Calculated properties

| formula | space group | system | functional | remark | result |
|---|---|---|---|---|---|
| amorphous Si₄₆N₃₂C₂₆H₂₈ (SiCN:H, [H] = 21 at.%) | - | reaction Si-H + H2O → Si-OH + H2 of one molecule with one Si-H bond, attack at Si bearing 1 H and 3 N, leaving H attached to 1 Si, one 1.46 Å bond chosen as representative | rev-vdW-DF2 on r²SCAN+rVV10 geometries | not checked against measurements; the glass is a bond-switching model; other bonds change too; this glass's gap and easiest reactions may be those of defects | energy of the molecule beside the bond before it reacts (relative to the free gas and the empty glass) -0.23 eV |
| amorphous Si₃N₄ with surface densities of 4.3 NH₂ and 4.3 NH per nm² | - | bis(cyclopentadienyl)dimethylhafnium adsorbed on a full inhibitor layer of acetylacetone (enol) (bound by Hacac + NH2* → C5H7O2* + NH3; 3.4 per nm²), less one molecule per cell,, 1.16 nm² supercell, gas pressure 10 Pa | transition-state theory on r²SCAN+rVV10 | not checked against measurements; one patch of a glass that a learned potential made; the slab has a lower form; with estimated vibrations | log10 of the equilibrium fractional coverage by the intact molecule, ignoring reactions (250 °C) -6.9 |
| CH₃C(CH₂)₂NH₂* decomposition to CH₃C(CH)(CH₂)NH₂* + H* over Mo/N-terminated β-Mo₂N(001) | - | - | optB88-vdW//rev-vdW-DF2 | not checked against measurements | reaction energy (each species adsorbed separately) 0.09 eV |
| a free-standing (-111) film of 8 cation layers cut from monoclinic (P21/c) Hf0.5Zr0.5O2 | - | Hf and Zr in alternate planes, with 4 H2O taken up on each face per 44 Å² cell | r²SCAN+rVV10 | not checked against measurements; some molecules are loosely bound and turn easily; sensitive to the arrangement of H | spacing between cation layers 7 and 8 (counted from the face with the higher vacuum level) 3.140 Å |
| Cu2O | Pn-3m | interstitial Zn, in the lowest form on its migration path | r²SCAN | a rival form or path lies close; not checked against measurements | relaxation volume (charge 0) 0.3 Å³ |
| SiC (polytype 4H, P63mc) with 7.6×10²⁰ cm⁻³ of P impurities at 1.56% occupancy of the Si sublattice | - | dopants: neutral and periodic, site: quasi-cubic, neighbors: 4 C, lattice: undoped r2SCAN, site symmetry: 3m, SOC: off | LAK on r²SCAN geometries | not checked against measurements; another form is close in energy, and other methods may prefer it | shift on doping of the lowest level into which the conduction band edge splits -0.088 eV; spectral weight of the lowest level into which the conduction band edge splits 32 %; shift on doping of the second-lowest level into which the conduction band edge splits -0.043 eV; spectral weight of the second-lowest level into which the conduction band edge splits 62 % |
| YAu₂ | I4/mmm | - | TASK | not checked against measurements | Fermi surface area summed over both spins 19.8 Å⁻²; mean Fermi velocity 8.35 ×10⁵ m/s; density of states at the Fermi level 0.332 states/(eV atom) |
| wurtzite Ga0.75Sc0.25N with In on 4.17% of the cation sites | - | stress-free, one quasi-random Ga34Sc12In2N48 cell | r²SCAN+rVV10 | - | density 5.424 g/cm³; effective polar phonon frequency (perpendicular to c) 538 cm-1; effective polar phonon frequency (along c) 478 cm-1 |
| a Si dangling bond (backed by three N) with added O near the interface of SiO2 on Si3N4 | - | 2.0 Å into the amorphous Si3N4 from interface 1 | TASK | one site in one model; shallow levels aren't counted; a lower structure may be missing; the defect moves or rebonds away from this site | stable charge with the Fermi level at the VBM of amorphous Si3N4 0.00 e; stable charge with the Fermi level at the CBM of amorphous Si3N4 -1 e |
| amorphous In-Ga-Zn-O (In:Ga:Zn = 1:1:2) | - | O atom (bonded to 1 In and 3 Zn; 2.19 Å from the defect) at an O vacancy (charge 0; the missing O was bonded to 2 In and 2 Zn; nearest metals Zn at 1.7 Å, In at 2.2 Å, In at 2.6 Å, Zn at 3.0 Å and Ga at 3.1 Å) | r²SCAN | such values missed their lab check; a learned potential made the glass; the sign means little, as η is near 1 | quadrupole coupling C_Q of ¹⁷O -3.04 MHz; field-gradient asymmetry η 0.99 |
| tantalum | Im-3m | uniaxial tension along [111] superimposed on a constant hydrostatic pressure of 4 GPa, other stress components relaxed, stress and strain relative to the hydrostatic state | RPBE | not checked against measurements; in r2SCAN an instability sets in before the peak | ideal tensile strength (first peak of the true stress) 29.3 GPa; engineering tensile strain at the peak stress 35 % |
| oxygen vacancy in 10:1:1 amorphous In-Ga-Zn oxide (In:Ga:Zn cation ratio) | - | mean over samples, Fermi level at the conduction band minimum, against ½O₂ | r²SCAN | a learned potential made the glass; not checked against measurements | formation energy at the most stable site (charge +2) 1.07 eV; formation energy at the most stable site (charge 0) 2.48 eV |
| Cl substituting for Co at the Σ9 (221)[1-10] symmetric tilt grain boundary in fluorite CoSi2 | - | 0.79 solute atoms/nm² | LAK + Landauer transport | the same calculation in r2SCAN missed its lab check on pure metals' clean boundaries; may not be converged | specific resistance added to the clean boundary's -0.16 fΩ m²; specific resistance 1.90 fΩ m²; mean electron reflection probability 60.5 %; Landauer conductance per area 0.3186 ×10¹⁵ S/m² |
| diamond cubic Si | Fd-3m | interstitial W, charge +1, spin 1/2, about C3v symmetry, nucleus: Si with 4 Si at 2.35 to 2.36 Å, 6.09 Å from the atom with the most spin, mean of 6 alike | r²SCAN on HSE06 geometries | sensitive to the k-mesh | net spin on the atom (in its Voronoi cell) 0.005 electrons |
| bare tungsten(110) | - | (cyclopentadienyl)tris(dimethylamido)hafnium adsorbed on a full inhibitor layer of CF3COOH (bound by CF3COOH → C2OF3* + O* + ½ H2; 3.4 per nm²), less one molecule per cell,, simulation cell cross-section 1.48 nm² | transition-state theory on optB88-vdW//r²SCAN+rVV10 | not checked against measurements; with estimated vibrations | Arrhenius activation energy of molecular desorption (250 °C) 1.63 eV; log10 of the rate constant of molecular desorption in s⁻¹ (150 °C) 4.6; log10 of the rate constant of molecular desorption in s⁻¹ (250 °C) 8.3; log10 of the rate constant of molecular desorption in s⁻¹ (350 °C) 10.8 |
| amorphous-phase Hf₂Si₂O₅N₂ | - | reaction Hf-O + HF → Hf-F + H-O of one molecule with one Hf-O bond, at one 1.89 Å bond picked as typical, with the attacked Hf bonded to 3 O and 2 N, and the leaving O to 1 Si and 1 Hf at an angle of 157° to the bond, with the molecule beside it, before it reacts | r²SCAN+rVV10 | a learned potential made the glass | Bader charge of the attacked Hf 2.54 e; Bader charge of the leaving O -1.44 e; Bader charge of the molecule's F -0.82 e; Bader charge of the transferred H 0.75 e |
| amorphous ternary oxide containing indium and zinc in a mole ratio of 1 to 3 | - | O atom (bonded to 3 In and 1 Zn; 2.82 Å from the defect) at interstitial H (charge -1; as a hydroxyl; nearest metals Zn at 2.2 Å, Zn at 2.4 Å, Zn at 2.4 Å, In at 2.6 Å and Zn at 2.7 Å) | LAK on r²SCAN geometries | such values missed their lab check; a learned potential made the glass; it may ionize in a larger cell; metals trap two of the electrons, and in HSE06 such forms are almost never as stable as charge +1; includes a lasting rearrangement of the glass; the sign means little, as η is near 1 | quadrupole coupling C_Q of ¹⁷O -1.94 MHz |
| Rh adatom on free-standing single-layer 1H-MoS₂ under 6% biaxial tensile strain, with one S vacancy in the top face and one in the bottom face as close as possible | - | adatom at its adsorption site, supercell with 79 sheet atoms | r²SCAN+rVV10 | - | highest filled level relative to the vacuum (on the atom's side) -5.79 eV; lowest empty level relative to the vacuum (on the atom's side) -5.45 eV |
| the reaction Ti(NH2)CpCl* → TiCp(NH)Cl* + H* on N/Ti-terminated TiN(100) | - | - | harmonic transition-state theory on r²SCAN+rVV10//rev-vdW-DF2 | the same calculation in rev-vdW-DF2 missed its lab check on barriers | log10 of the forward rate constant in s⁻¹ (200 °C) 2.7; log10 of the forward rate constant in s⁻¹ (300 °C) 4.5; log10 of the forward rate constant in s⁻¹ (400 °C) 5.7; log10 of the backward rate constant in s⁻¹ (300 °C, per site at unit coverages) 6.2 |
| amorphous SiN:H network in which H makes up 20% of the atoms (Si₄₄N₆₂H₂₆ cell) | - | reaction Si-H + HF → Si-F + H2 of one molecule with one Si-H bond, lowest among the bonds of this kind examined | r²SCAN on r²SCAN+rVV10 geometries | the same calculation in r2SCAN+rVV10 missed its lab check on reaction energies; the glass is a bond-switching model | reaction energy (from the free gas and the empty glass, with the by-product removed to the gas, negative if favourable) -1.64 eV |
| InAs (F-43m) with Ge on 1.56% of the As sites (2.8×10²⁰ cm⁻³) | - | periodic array of neutral dopants, at the undoped r2SCAN+rVV10 lattice, no spin-orbit coupling | TASK on r²SCAN geometries | the same calculation in HSE06 missed its lab check | computed change in the band gap (undoped host with as many holes in jellium) 0.006 eV; rise of the absorption edge (undoped host with as many holes in jellium) 0.251 eV; optical effective mass (undoped host with as many holes in jellium) 0.452 m_e; unscreened plasma energy (undoped host with as many holes in jellium) 0.920 eV |
| gaseous ZrMeCl3 | - | name: trichloro(methyl)zirconium | ωB97M-V//ωB97X-D3(BJ) | - | C 2p share of the orbital emptied by vertical ionization 66 %; Zr 4d share of the orbital emptied by vertical ionization 18 %; H 1s share of the orbital emptied by vertical ionization 4 %; root-mean-square radius of the orbital emptied by vertical ionization 1.4 Å |
| the gas-phase dissociation SnMe2(CF3)⁺ → SnMe2⁺ + CF3 | - | - | ωB97M-V//ωB97X-D3(BJ) | not checked against measurements | dissociation energy at 0 K 2.29 eV |
| SiBr₃I_ads → SiBr₃_ads + I_ads on silicon-terminated tetragonal MoSi₂(112) | - | - | harmonic transition-state theory on rev-vdW-DF2 | this method missed its lab check on barriers | log10 of the backward rate constant in s⁻¹ (300 °C, per site at unit coverages) -1.4; log10 of the reaction probability per collision from the gas (300 °C) 0.0 |